Computed values

Compound & Space group & Theory & Result \\
\hline
Ca$_{2}$In$_{2}$S$_{5}$ & P$\bar{3}$m1, no. 164 & r²SCAN+rVV10 & density 3.48 g/cm³; energy above competing phases 40 meV/atom; cohesive energy 4.28 eV/atom \\
In3Al & R-3m & r2SCAN & magnetic moment 0.00 μB/atom \\